{"compound": "ZrSeTe", "system": "yttrium-on-zirconium substitution (Y_{Zr}) in a sheet, doped with 25% yttrium", "method": "PBE+SOC", "remark": "doubtful", "density of electronic states g(E) within roughly 0.4 eV on either side of the Fermi level [states/eV per atom]": 0.240}
{"compound": "SnTaS2Se2", "space_group": "#6", "system": "phosphorus-on-sulfur substitution (P_{S}) (next to 2 Sn and 1 Ta), sublattice concentration 1/8", "method": "optB88-vdW", "density of electronic states g(E) within roughly 0.4 eV on either side of the Fermi level [states/eV per atom]": 0.299}